First-principles data

r2SCAN+rVV10 run on Si7C9 (space group Pmm2), under an applied pressure of 0.5 GPa finished: atomic volume = 13.1 Å³ per atom
GGA-PBE run on K2CuSb (space group Cmcm), +2% biaxial (001) strain at constant perpendicular cell length finished: hole effective mass (harmonic mean over directions) = 1.278 mₑ, E(ε) − E(0) = 3.039 meV atom⁻¹, avg. in-plane stress (+ = tension) = 0.750 GPa